At the harmonic transition-state theory on optB88-vdW//rev-vdW-DF2 level, the reaction Al(acac)(CH3)2* → Al(CH3)2* + acac* on Mo(321) (acac: acetylacetonate) (remark: the same calculation in rev-vdW-DF2 missed its lab check on barriers; the barrier may be far too high, as the path may not begin at the reactant's lowest pose) shows a decadic logarithm of the forward rate coefficient in s⁻¹ at 200 °C of 4.2, a decadic logarithm of the forward rate coefficient in s⁻¹ at 300 °C of 5.9, a decadic logarithm of the forward rate coefficient in s⁻¹ at 400 °C of 7.0, a log10 of the reverse rate constant in s⁻¹ at 300 °C, per site at unit coverages of 5.3 and a log10 of the fraction of gas-phase collisions with the surface that lead to reaction at 300 °C of 0.0.
According to harmonic transition-state theory on r2SCAN+rVV10//rev-vdW-DF2, Ti(NH3)Br4(ads) → Ti(NH2)Br4(ads) + H(ads) on TiN(100) with mixed N/Ti termination (remark: the same calculation in rev-vdW-DF2 missed its lab check on barriers; a much lower path may exist) has a decadic logarithm of the forward rate coefficient in s⁻¹ at 200 °C of -5.4, a decadic logarithm of the forward rate coefficient in s⁻¹ at 300 °C of -2.3, a decadic logarithm of the forward rate coefficient in s⁻¹ at 400 °C of -0.2 and a log10 of the reverse rate constant in s⁻¹ at 300 °C, per site at unit coverages of 3.3.
According to DFT (r2SCAN), Al substituting for Si at the (113) twin boundary in C54 TiSi2 (1.4 solute atoms per nm², with a the shortest axis and c the longest) has a minimum Al-Si distance of 2.67 angstrom, a minimum Al-Ti distance of 2.80 angstrom, a Bader partial charge on the Al solute of 0.94 e and an extra boundary-normal displacement of the grains compared with the clean boundary (positive = expansion) of 0.01 angstrom.
At the rev-vdW-DF2 level, the reaction SiO* → O* + Si* on Mo/Si-terminated tetragonal MoSi2(110) (remark: this method missed its lab check) shows an activation energy (E_a) relative to the adsorbed reactant state of 0.29 eV and an E_a,app (from the gas-phase reactant) of -2.12 eV.